First-principles data

At the r2SCAN+D4 level, AsTeCl in P2$_{1}$/c, #14 shows a calculated band gap of 0.37 eV.